Simulation summary

At the rev-vdW-DF2 level, an adlayer of atomic Cl on Si-terminated C49-TiSi2(021) (axes a < c < b) (1.36 nm² cell) (remark: not checked against measurements; the surface itself rearranges; may be far too high, as forms that rebuild the surface were set aside) shows an average formation energy per adsorbate at a coverage of 12.5 nm⁻², relative to gas-phase Cl2 of -1.70 eV. According to RPBE//rev-vdW-DF2, an adlayer of NH2 on Ir(111) (1.03 nm² cell) has an average formation energy per adsorbed species at 15.5 per square nanometre, relative to NH3 and H2 in the gas phase of 0.92 eV. According to RPBE//rev-vdW-DF2, atomic Br adlayer on Rh(111) (cell cross-section 1.01 nm^2) has an average formation energy per adsorbate at a coverage of 8.9 nm⁻², relative to gas-phase Br2 of -0.97 eV, an average formation energy per adsorbate at a coverage of 10.9 nm⁻², relative to gas-phase Br2 of -0.53 eV and an average formation energy per adsorbate at a coverage of 11.9 nm⁻², relative to gas-phase Br2 of -0.38 eV. At the rev-vdW-DF2 level, an adlayer of CH3C on Mo(321) (1.11 nm² cell) shows an average formation energy per adsorbed species at 9.9 per square nanometre, relative to CH4 and H2 in the gas phase of 1.33 eV and an average formation energy per adsorbed species at 10.8 per square nanometre, relative to CH4 and H2 in the gas phase of 1.49 eV. At the rev-vdW-DF2 level, an adlayer of tmm on Ru(0001) (1.02 nm² cell, tmm: trimethylenemethane) (remark: a forced packing, past saturation; lies above a mixture of thinner and denser layers in rev-vdW-DF2) shows an average formation energy per adsorbed species at 4.9 per square nanometre, relative to CH4 and H2 in the gas phase of 3.75 eV. According to optB88-vdW//rev-vdW-DF2, CN adsorbed on Si/Ti-terminated Ti5Si3(0001) (cell cross-section 1.44 nm^2) (remark: not checked against measurements; the surface itself rearranges; its magnetic state may differ from rev-vdW-DF2's; the program warned about an electronic state) has a ΔEf per adsorbate at θ = 5.6 nm⁻² (ref. CH4(g), NH3(g), H2(g)) of 1.45 eV and a ΔEf per adsorbate at θ = 11.1 nm⁻² (ref. CH4(g), NH3(g), H2(g)) of 2.05 eV. At the rev-vdW-DF2 level, the Cp-covered CoSi2(111) surface terminated by Si (cell cross-section 1.49 nm^2) (remark: not checked against measurements; the thin slab's top layer has slid) shows an average formation energy per adsorbed species at 3.4 per square nanometre, relative to CH4 and H2 in the gas phase of 5.57 eV. According to optB88-vdW//rev-vdW-DF2, the (112) facet of tetragonal WSi2, Si-terminated, with adsorbed SiCl (cell cross-section 1.24 nm^2) (remark: not checked against measurements; the surface itself rearranges; at best metastable in rev-vdW-DF2) has a ΔEf per adsorbate at θ = 9.6 nm⁻² (ref. SiH4(g), HCl(g), H2(g)) of -1.04 eV. At the RPBE//rev-vdW-DF2 level, Ti/Al3Ti(110) adlayer system with atomic Ti on the Al termination (cell cross-section 1.4 nm^2) (remark: not checked against measurements; lies above a mixture of thinner and denser layers in rev-vdW-DF2) shows a mean energy of formation per adsorbate from Ti(s) at 5.7 per nm² of 0.40 eV and a mean energy of formation per adsorbate from Ti(s) at 8.6 per nm² of 0.31 eV. At the rev-vdW-DF2 level, CH/Pt(111) (cell cross-section 1.29 nm^2) (remark: lies above a mixture of thinner and denser layers in rev-vdW-DF2) shows an average formation energy per adsorbed species at 13.2 per square nanometre, relative to CH4 and H2 in the gas phase of 1.52 eV. At the RPBE//rev-vdW-DF2 level, an adlayer of RuCp on Al-terminated RuAl(100) (cell cross-section 1.61 nm^2) (remark: not checked against measurements; the program warned about an electronic state) shows an E_form per adsorbate (mean, 4.3 nm⁻², reference states Ru(s), CH4(g), H2(g)) of 6.84 eV. At the RPBE//rev-vdW-DF2 level, Si-terminated Mo5Si3(110) with an adlayer of (CH3)3CN (cell cross-section 1.01 nm^2) (remark: not checked against measurements; the surface itself rearranges; a forced packing, past saturation) shows a ΔEf per adsorbate at θ = 5.0 nm⁻² (ref. CH4(g), NH3(g), H2(g)) of 5.37 eV. At the optB88-vdW//rev-vdW-DF2 level, surface-bound CH2CHCH2 on the Ni-terminated (100) plane of delta-phase Ni2Si (unit-cell axes b < a < c) (cell cross-section 1.05 nm^2) (remark: not checked against measurements) shows an average formation energy per adsorbed species at 6.7 per square nanometre, relative to CH4 and H2 in the gas phase of 2.97 eV. According to rev-vdW-DF2, atomic B adlayer on Co(0001) (cell cross-section 0.85 nm^2) (remark: not checked against measurements; the surface itself rearranges; at best metastable in rev-vdW-DF2; lies above a mixture of thinner and denser layers in rev-vdW-DF2; may be far too high, as forms that rebuild the surface were set aside) has an average formation energy per adsorbed species at 11.8 per square nanometre, relative to BH3 and H2 in the gas phase of -1.02 eV. At the r²SCAN+rVV10//rev-vdW-DF2 level, OH adsorbed on Al/Ni-terminated NiAl(110) (cell cross-section 0.94 nm^2) (remark: not checked against measurements; the surface itself rearranges; lies above a mixture of thinner and denser layers in rev-vdW-DF2) shows an average formation energy per adsorbed species at 10.7 per square nanometre, relative to H2O and H2 in the gas phase of -0.94 eV. According to optB88-vdW//rev-vdW-DF2, CH3CH(CH2)CH3 on Al-terminated theta-CuAl2(001) (cell cross-section 1.46 nm^2) (remark: not checked against measurements; the surface itself rearranges; at best metastable in rev-vdW-DF2; may be far too high, as forms that rebuild the surface were set aside) has an average formation energy per adsorbed species at 6.2 per square nanometre, relative to CH4 and H2 in the gas phase of 2.70 eV. At the RPBE//rev-vdW-DF2 level, Al-terminated Al3Ta(110) with an adlayer of N(CH3)2 (cell cross-section 1.4 nm^2) (remark: not checked against measurements; the surface itself rearranges; at best metastable in rev-vdW-DF2; a forced packing, past saturation; may be far too high, as forms that rebuild the surface were set aside) shows a ΔEf per adsorbate at θ = 7.2 nm⁻² (ref. CH4(g), NH3(g), H2(g)) of 3.60 eV. According to optB88-vdW//rev-vdW-DF2, Al(CH3)/Ni(111) (cell cross-section 0.85 nm^2) (remark: not checked against measurements; the surface itself rearranges; at best metastable in rev-vdW-DF2) has an E_form per adsorbate (mean, 13.0 nm⁻², reference states Al(s), CH4(g), H2(g)) of 0.05 eV. According to r²SCAN+rVV10//rev-vdW-DF2, an adlayer of MoCp on Si-terminated tetragonal MoSi2(112) (cell cross-section 1.65 nm^2) (remark: not checked against measurements; a forced packing, past saturation) has an E_form per adsorbate (mean, 4.2 nm⁻², reference states Mo(s), CH4(g), H2(g)) of 4.90 eV and an E_form per adsorbate (mean, 4.8 nm⁻², reference states Mo(s), CH4(g), H2(g)) of 5.49 eV. At the r²SCAN+rVV10//rev-vdW-DF2 level, Br/NbSi2(10-12) adlayer system with atomic Br on the Si termination (cell cross-section 1.53 nm^2) (remark: not checked against measurements; the surface itself rearranges; at best metastable in rev-vdW-DF2; may be far too high, as forms that rebuild the surface were set aside) shows an average formation energy per adsorbate at a coverage of 11.1 nm⁻², relative to gas-phase Br2 of -1.36 eV and an average formation energy per adsorbate at a coverage of 11.7 nm⁻², relative to gas-phase Br2 of -1.19 eV. At the RPBE//rev-vdW-DF2 level, CN/W(110) (cell cross-section 1.14 nm^2) shows a ΔEf per adsorbate at θ = 6.1 nm⁻² (ref. CH4(g), NH3(g), H2(g)) of 1.31 eV and a ΔEf per adsorbate at θ = 7.0 nm⁻² (ref. CH4(g), NH3(g), H2(g)) of 1.37 eV. At the r²SCAN+rVV10//rev-vdW-DF2 level, N(CH3)2 adsorbed on Al/Co-terminated CoAl(110) (cell cross-section 0.91 nm^2) (remark: not checked against measurements; a forced packing, past saturation; the slab's lower magnetic state isn't used) shows a ΔEf per adsorbate at θ = 6.6 nm⁻² (ref. CH4(g), NH3(g), H2(g)) of 2.45 eV. According to optB88-vdW//rev-vdW-DF2, a layer of atomic oxygen adsorbed on the nitrogen-terminated (10-11) face of ε-TaN (cell cross-section 1.12 nm^2) (remark: not checked against measurements; the surface itself rearranges; may be far too high, as forms that rebuild the surface were set aside) has an average formation energy per adsorbate at a coverage of 17.9 nm⁻², relative to gas-phase O2 of -2.74 eV. According to RPBE//rev-vdW-DF2, NH2 adsorbed on Ni/Si-terminated NiSi(111) (cell cross-section 1.16 nm^2) (remark: not checked against measurements; the surface itself rearranges; at best metastable in rev-vdW-DF2) has an average formation energy per adsorbed species at 13.8 per square nanometre, relative to NH3 and H2 in the gas phase of 0.26 eV. According to r²SCAN+rVV10//rev-vdW-DF2, I/Mo3Si(110) adlayer system with atomic I on the Si termination (cell cross-section 1.35 nm^2) (remark: not checked against measurements) has an average formation energy per adsorbate at a coverage of 0.7 nm⁻², relative to gas-phase I2 of -1.51 eV, an average formation energy per adsorbate at a coverage of 1.5 nm⁻², relative to gas-phase I2 of -1.54 eV, an average formation energy per adsorbate at a coverage of 4.4 nm⁻², relative to gas-phase I2 of -1.59 eV, an average formation energy per adsorbate at a coverage of 5.2 nm⁻², relative to gas-phase I2 of -1.60 eV, an average formation energy per adsorbate at a coverage of 5.9 nm⁻², relative to gas-phase I2 of -1.62 eV and an average formation energy per adsorbate at a coverage of 6.7 nm⁻², relative to gas-phase I2 of -1.46 eV. At the rev-vdW-DF2 level, NH adsorbed on Hf/N-terminated HfN(100) (cell cross-section 1.03 nm^2) (remark: not checked against measurements; the surface itself rearranges; the program warned about an electronic state) shows an average formation energy per adsorbed species at 3.9 per square nanometre, relative to NH3 and H2 in the gas phase of -0.20 eV. According to RPBE//rev-vdW-DF2, an adlayer of atomic Cl on Al/Ir-terminated IrAl(110) (1.02 nm² cell) (remark: not checked against measurements) has an average formation energy per adsorbate at a coverage of 1.0 nm⁻², relative to gas-phase Cl2 of -1.48 eV, an average formation energy per adsorbate at a coverage of 2.9 nm⁻², relative to gas-phase Cl2 of -1.53 eV, an average formation energy per adsorbate at a coverage of 4.9 nm⁻², relative to gas-phase Cl2 of -1.53 eV, an average formation energy per adsorbate at a coverage of 5.9 nm⁻², relative to gas-phase Cl2 of -1.53 eV, an average formation energy per adsorbate at a coverage of 6.8 nm⁻², relative to gas-phase Cl2 of -1.48 eV and an average formation energy per adsorbate at a coverage of 7.8 nm⁻², relative to gas-phase Cl2 of -1.44 eV.